formula  space group  method  result
Fe3MoV4  Pmmm  r2SCAN  number of 3d electrons per vanadium atom in filled states 3.9; centre of gravity of the occupied V 3d states with respect to the Fermi energy -2.16 eV; number of 4d electrons per molybdenum atom in filled states 5.5; centre of gravity of the occupied Mo 4d states with respect to the Fermi energy -2.55 eV; number of 3d electrons per iron atom in filled states 6.7; centre of gravity of the occupied Fe 3d states with respect to the Fermi energy -2.98 eV
Au3BaGa2  Cmcm  r2SCAN  N(EF) with SOC 0.46 per eV per atom